DFT-r2SCAN run on (20-23) GdLa surface (P63/mmc, No. 194) finished: surface energy = 0.83 J/m²
DFT-r2SCAN run on (001) diplatinum silicide surface (I4/mmm, No. 139) finished: surface energy = 1.53 J/m²